Computed values

PBEsol predicts that Hf2ZrPd3Zn6 (Imm2, orthorhombic) has a Debye temperature Θ_D from the average sound velocity of 224.5 K.